DFT results

[HSE06] copper titanium niobium oxide (CuTi6Nb3O20) in P2/c, NSP calculation: enthalpy of formation = -2.86 eV per atom
[HSE06+D3] tantalum tungsten technetium sulfide (TaW4TcS12) in Pmmn: enthalpy of formation = -0.95 eV per atom